Simulation summary

## ordered Mg0.4Cd0.6S (space group R3m), (0001)-plane biaxial strain: +0.75%
DFT-r2SCAN results
low-frequency dielectric constant: 8